CC(C)O adsorbed on the Mo(111) surface
functional: rev-vdW-DF2
d_min(C–Mo), adsorbate C to surface Mo: 2.02 angstrom
d_min(O–Mo), adsorbate O to surface Mo: 2.20 angstrom
d(C–C) in the adsorbate: 1.42 angstrom
C–O bond length in the adsorbate: 1.39 angstrom